At the r²SCAN+rVV10 level, C16H12N2O in P-1 shows an average electron effective mass of 2.80 m_e.